DFT results

compound; symmetry; method; remark; energy of mixing from BaHN and CaHN in the I4mm structure [meV/atom]
Ba3CaH4N4; I4mm; HSE; doubtful: it includes the strain energy of another functional's geometry; 42.28